First-principles data

Experimentally, unstrained ZnO (P63mc) has a static permittivity of 8.8 (longitudinal-mode transducer). Calculations on B1 ZnO (uniaxial strain ε = -1.5% along [111]) with r2SCAN+D4 yield a static dielectric constant of 22.6.

Calculations on Nb4 Ta3 [I4/mmm] with HSEsol yield a density of states within about 0.2 eV of the Fermi level of 1.101 states/eV per atom.

Calculations on Mg3ZnSeTe3 [Cm] with r2SCAN yield a volume of 30.6 Å³ per atom.

With HSE06, we obtain for ordered BiTe₀.₅S₀.₅ [R3m] a calculated band gap of 0.00 eV.

Calculations on tetragonal MoGe₂ (uniaxial strain ε = -2.4% along [100]) with PBEsol yield a lowest optical phonon at the zone centre (negative if imaginary) of 195.4 cm⁻¹.

Calculations on Mg1 Se3 Zn2 [P3m1] with PBEsol yield a calculated smallest direct gap of 1.444 eV.

Calculations on Al1 Ga2 Ir2 Ni1 Ti3 [Amm2] with SevenNet-0 (machine-learned potential) yield a lowest optical phonon at the zone centre (negative if imaginary) of 58.82 cm⁻¹.

With PET-OMat-S (machine-learned potential), we obtain for As1 I5 Sr4 [C2/m] a lowest optical phonon at the zone centre (negative if imaginary) of 27.42 cm⁻¹.

With r2SCAN, we obtain for Ga1 Gd3 O1 [Pm-3m] (uniaxial strain ε = -1.2% along [001]) (remark: not the ground state; without LO-TO splitting) a highest zone-center phonon of 385 cm⁻¹.

With MACE-MPA-0 (machine-learned potential), we obtain for Pd1 Sc1 Sn1 [F-43m] a lowest optical phonon at the zone centre (negative if imaginary) of 136.6 cm⁻¹.

With PBEsol, we obtain for Au [R-3m] (remark: doubtful) a mean Fermi velocity of 12.56 10⁵ m/s.

With sX-LDA, we obtain for As2 B2 Ga1 Sb1 [P3m1] a calculated smallest direct gap of 0.857 eV and a hole mass (harmonic mean over directions) of 0.204 m_e.